Calculated properties

1. orthorhombic Ti₆CdPb in Amm2: r2SCAN theoretical density 6.79 g/cm^3, E_coh 4.06 eV per atom, N(E_F) 0.73 per eV per atom
2. tetragonal CaPuF₅ in P4/mmm: r2SCAN theoretical density 7.27 g/cm^3, formation energy ΔE_cp relative to the most competing phases 88 meV atom⁻¹, E_coh 5.52 eV per atom
3. orthorhombic KBaInP₂ in Cmc2₁: PBE theoretical density 3.70 g/cm^3, E_coh 3.04 eV per atom
4. hexagonal VWC₂ in P6₃/mmc: PBE theoretical density 11.04 g/cm^3, formation energy ΔE_cp relative to the most competing phases 162 meV atom⁻¹, E_coh 7.55 eV per atom, N(E_F) 0.48 per eV per atom
5. Lu2Mn2FeGaSi4 in P4/mnc: r2SCAN theoretical density 7.72 g/cm^3, formation energy ΔE_cp relative to the most competing phases 43 meV atom⁻¹, E_coh 4.65 eV per atom, N(E_F) 0.30 per eV per atom
6. tetragonal NiCrIO₆ in P4₂nm: r2SCAN+U theoretical density 5.85 g/cm^3
7. hexagonal La₃Pd₃SbP₂ in P6₃mc: r2SCAN theoretical density 7.47 g/cm^3, formation energy ΔE_cp relative to the most competing phases 43 meV atom⁻¹, E_coh 5.05 eV per atom, N(E_F) 0.25 per eV per atom
8. Mn2ZnSb2 in P42/nmc: r2SCAN+rVV10 theoretical density 5.72 g/cm^3, formation energy ΔE_cp relative to the most competing phases 109 meV atom⁻¹, E_coh 2.92 eV per atom
9. rhombohedral RbMn₄As₃ in R3m: r2SCAN+rVV10 theoretical density 4.84 g/cm^3, E_coh 3.47 eV per atom
10. orthorhombic Fe₂O₃(OH) in Pmc2₁: r2SCAN+rVV10 theoretical density 4.56 g/cm^3, formation energy ΔE_cp relative to the most competing phases 40 meV atom⁻¹, E_coh 4.80 eV per atom, N(E_F) 0.03 per eV per atom
11. rhombohedral MnNi₂Zn₂ in R3̄m: r2SCAN theoretical density 8.25 g/cm^3, formation energy ΔE_cp relative to the most competing phases 28 meV atom⁻¹, E_coh 3.32 eV per atom, N(E_F) 0.38 per eV per atom
12. monoclinic AgTaCl₈ in P2/c: r2SCAN+rVV10 theoretical density 3.74 g/cm^3, formation energy ΔE_cp relative to the most competing phases 49 meV atom⁻¹, E_coh 3.34 eV per atom
13. hexagonal ordered Cs₀.₅Na₀.₅H in P6₃/mmc: r2SCAN+rVV10 theoretical density 3.08 g/cm^3, formation energy ΔE_cp relative to the most competing phases 88 meV atom⁻¹, E_coh 1.86 eV per atom
14. cubic TlMgAlF₆ in F4̄3m: r2SCAN theoretical density 5.19 g/cm^3, E_coh 4.78 eV per atom
15. rhombohedral LaB₃O₆ in R3: r2SCAN theoretical density 5.08 g/cm^3, formation energy ΔE_cp relative to the most competing phases 25 meV atom⁻¹, E_coh 6.91 eV per atom; vs measured: LaB3O6 (C2/c): density 4.219 g/cm³ (single crystal, calculated from X-ray cell)
16. UCuSi in P63/mmc: r2SCAN theoretical density 9.57 g/cm^3, formation energy ΔE_cp relative to the most competing phases 13 meV atom⁻¹, E_coh 5.02 eV per atom, N(E_F) 1.02 per eV per atom
17. hexagonal KCrSn₂O₆ in P6₃/mcm: r2SCAN theoretical density 4.34 g/cm^3, formation energy ΔE_cp relative to the most competing phases 34 meV atom⁻¹, E_coh 4.78 eV per atom
18. cubic KAgNiF₆ in F4̄3m: r2SCAN+U theoretical density 4.06 g/cm^3, formation energy ΔE_cp relative to the most competing phases 57 meV atom⁻¹
19. MgGa2SiN4 in Pmn21: PBE theoretical density 4.56 g/cm^3, formation energy ΔE_cp relative to the most competing phases 6 meV atom⁻¹, E_coh 4.84 eV per atom
20. hexagonal ZrIrSn in P6̄2m: r2SCAN theoretical density 11.55 g/cm^3, formation energy ΔE_cp relative to the most competing phases 18 meV atom⁻¹, E_coh 6.17 eV per atom, N(E_F) 0.15 per eV per atom
21. cristobalite-type BAsO₄ in I4̄: r2SCAN theoretical density 3.63 g/cm^3, formation energy ΔE_cp relative to the most competing phases -60 meV atom⁻¹, E_coh 5.23 eV per atom; vs measured: density 3.64 g/cm³ (tetragonal, 298 K)
22. GdPd2Si2 in I4/mmm: r2SCAN theoretical density 8.25 g/cm^3, formation energy ΔE_cp relative to the most competing phases -79 meV atom⁻¹, E_coh 5.27 eV per atom, N(E_F) 0.43 per eV per atom
23. tetragonal Cs₃CoF₆ in I4/m, non-spin-polarized: r2SCAN+U theoretical density 4.76 g/cm^3
24. triclinic CaLu₂HfO₆ in P1̄: r2SCAN theoretical density 8.85 g/cm^3, formation energy ΔE_cp relative to the most competing phases 109 meV atom⁻¹, E_coh 7.06 eV per atom